- tetragonal copper indium bromide (CuInBr4) [I-4]: DFT-PBE heat of formation -0.65 eV per atom
- BeGa2S4 [I-42m]: HSEsol heat of formation -0.94 eV per atom
- Ni8Zn5Sn3 [Pm-3m]: DFT (r2SCAN) heat of formation -0.17 eV per atom
- tetragonal sodium cobalt fluoride (Na2CoF6) [P42/mnm]: r2SCAN+U heat of formation -2.40 eV per atom
- cubic dizirconium carbide [Fd-3m]: DFT-PBE heat of formation -0.66 eV per atom
- tetragonal thallium mercury fluoride (Tl3Hg2F7) [I4/mmm]: DFT (r2SCAN) heat of formation -1.73 eV per atom
- monoclinic manganese iron fluoride (MnFe4F15) [C2]: r2SCAN+U heat of formation -2.66 eV per atom
- MnRuO4 [P2/c]: r2SCAN+U heat of formation -1.54 eV per atom
- cubic barium thulium niobium oxide (Ba2TmNbO6) [Fm-3m]: DFT (r2SCAN) heat of formation -3.45 eV per atom
- monoclinic rubidium potassium chloride (RbK4Cl5) [C2/m]: r2SCAN+rVV10 heat of formation -2.28 eV per atom
- tetragonal titanium manganese hydride (Ti4Mn4H) [P4/mmm], non-spin-polarized: DFT (r2SCAN) heat of formation -0.09 eV per atom
- monoclinic GeMn2O5 [Cc]: r2SCAN+U+rVV10 heat of formation -1.92 eV per atom
- cubic lanthanum selenide (LaSe3) [Pm-3m]: DFT-PBE heat of formation -0.94 eV per atom
- tetragonal CuPS4Zn [I-4]: DFT-PBE heat of formation -0.39 eV per atom
- perovskite-type BGdRh3: DFT (r2SCAN) heat of formation -0.79 eV per atom
- cubic FeSeTe [P213]: DFT (r2SCAN) heat of formation -0.14 eV per atom
- rhombohedral silver tin bromide (AgSnBr3) [R3c]: r2SCAN+rVV10 heat of formation -0.64 eV per atom
- LuCl3 [R-3]: DFT-PBE heat of formation -2.29 eV per atom; vs observed: LuCl3 (γ): formation enthalpy = -227.9 kcal/mol (298 K)
- cubic intermetallic LiVIr2 [Fm-3m]: DFT (r2SCAN) heat of formation -0.56 eV per atom
- rhombohedral Bi4Se3Te3 [R-3m]: r2SCAN+rVV10 heat of formation -0.34 eV per atom
- triclinic lithium tungsten chloride (Li2WCl6) [P-1]: r2SCAN+U heat of formation -1.38 eV per atom
- K2WO4 [Fd-3m]: DFT (r2SCAN) heat of formation -2.35 eV per atom; vs observed: K2WO4 (monoclinic, C2/m): formation enthalpy = -1580 kJ/mol
- tetragonal intermetallic CeNiPd8 [P4/m]: DFT (r2SCAN) heat of formation -0.34 eV per atom
- tetragonal strontium manganese hydride (SrMnH3) [P4/mmm]: DFT (r2SCAN) heat of formation -0.29 eV per atom